DFT results

| compound | space group | functional | ΔEf [eV per atom] |
|---|---|---|---|
| tetragonal ordered Mo₀.₂₅W₀.₇₅S₃ | P4 | rVV10 | -0.4 |